{"compound": "amorphous ternary oxide containing indium and zinc in a mole ratio of 5 to 1", "system": "In atom (neighbours O at 2.09, 2.10, 2.14, 2.18 and 2.24 Å; nearest metal In at 3.17 Å; 2.1 Å from the defect) at an O vacancy (charge +2; the missing O was bonded to 4 In; nearest metals In at 2.1 Å, In at 2.4 Å, In at 2.6 Å, In at 3.1 Å and In at 3.1 Å)", "method": "r2SCAN ΔSCF", "remark": "not checked against measurements; a learned potential made the glass; without the cell's charged background, about 0.2 eV higher per unit of positive charge", "XPS chemical shift ΔEb of the In 3d level relative to its mean in the defect-free film [eV]": 0.48}